1. Nb-Au compound Nb₈Au (I4/mmm): PET-OMat-S (machine-learned potential) lowest ω_opt(Γ) (< 0 if imaginary) 94.73 cm^-1
2. In4S2Te3Se (P1), +2% biaxial strain in the (010) plane, other dimensions held: r2SCAN lowest ω_opt(Γ) (< 0 if imaginary) 34.79 cm^-1